Simulation summary

PbTi2SnO6 (#38) was studied in DFT-r2SCAN (remark: doubtful), where its CBM effective mass equals 1.27 m₀.
Within DFT (LDA), C6H18Cr2N12 (R-3) (remark: doubtful) is found to have a CBM effective mass of 5.80 m₀.
Within DFT-PBEsol, Pb4SSeTe2 (Imma) (+3% shear strain between [010] and [001]) (remark: doubtful: the gap is so narrow that the bands may be inverted) is found to have a CBM effective mass of 0.11 m₀.
thiourea phase V (CH4N2S) (+1.2% uniaxial strain along [001]) was studied in r²SCAN+D3(BJ), where its CBM effective mass equals 1.43 m₀.